Simulation summary

## indium gallium oxide (amorphous, 2 In per 1 Ga), 48 In atoms, quenched sample no. 2, free of defects
r2SCAN meta-GGA results
remark: not checked against measurements; a learned potential made the glass
rms deviation of per-atom initial-state In 1s shifts from their mean: 0.31 eV
lowest In 1s binding energy relative to the mean over In atoms (initial state): -0.58 eV
most positive initial-state In 1s chemical shift from the average binding energy of these indium atoms: 0.57 eV

## amorphous In-Ga-Zn-O (In:Ga:Zn = 4:2:3), 32 In atoms, quenched sample no. 1, free of defects
r2SCAN meta-GGA results
remark: not checked against measurements; a learned potential made the glass
rms deviation of per-atom initial-state In 1s shifts from their mean: 0.24 eV
lowest In 1s binding energy relative to the mean over In atoms (initial state): -0.78 eV
most positive initial-state In 1s chemical shift from the average binding energy of these indium atoms: 0.36 eV

## amorphous In-Ga-Zn-O (In:Ga:Zn = 2:2:1), 28 In atoms, quenched sample no. 8, free of defects
r2SCAN meta-GGA results
remark: not checked against measurements; a learned potential made the glass
rms deviation of per-atom initial-state In 1s shifts from their mean: 0.33 eV
lowest In 1s binding energy relative to the mean over In atoms (initial state): -0.52 eV
most positive initial-state In 1s chemical shift from the average binding energy of these indium atoms: 1.08 eV

## amorphous In-Ga-Zn-O (In:Ga:Zn = 5:1:3), 40 In atoms, quenched sample no. 4, free of defects
r2SCAN meta-GGA results
remark: not checked against measurements; a learned potential made the glass
rms deviation of per-atom initial-state In 1s shifts from their mean: 0.23 eV
lowest In 1s binding energy relative to the mean over In atoms (initial state): -0.47 eV
most positive initial-state In 1s chemical shift from the average binding energy of these indium atoms: 0.41 eV

## amorphous In-Ga-Zn-O (In:Ga:Zn = 1:1:4), 12 In atoms, quenched sample no. 2, free of defects
r2SCAN meta-GGA results
remark: not checked against measurements; a learned potential made the glass
rms deviation of per-atom initial-state In 1s shifts from their mean: 0.21 eV
lowest In 1s binding energy relative to the mean over In atoms (initial state): -0.38 eV
most positive initial-state In 1s chemical shift from the average binding energy of these indium atoms: 0.39 eV